DFT results

Mg₂MnTaO₆ (P1) / r2SCAN+SOC / mL(Mn) with the spin axis along [1 0.42 −0.28]: -0.005 μ_B / mL(Ta) with the spin axis along [1 0.42 −0.28]: -0.004 μ_B
Ti₂MnCo (Fm3̄m) / r2SCAN+SOC / m_orb(Co) for M ∥ c: 0.031 μ_B / orbital magnetic moment of cobalt with spins along the a axis: 0.029 μ_B